Simulation summary

| Crystal | Method | Remark | σ_Em,LR over samples, from the deepest site, q = +1 [eV] |
|---|---|---|---|
| H at an interstitial site in amorphous Ga-Zn oxide (Ga:Zn = 1:5 at. ratio) | DD-PBE0 | a learned potential made the glass; the activation energy is too high, to judge by measurements | 0.24 |
| H_int in a-InGaSnZnO, In:Ga:Sn:Zn = 2:1:1:2 | r2SCAN | a learned potential made the glass; the activation energy is too high, to judge by measurements on In-Ga-Zn oxides | 0.17 |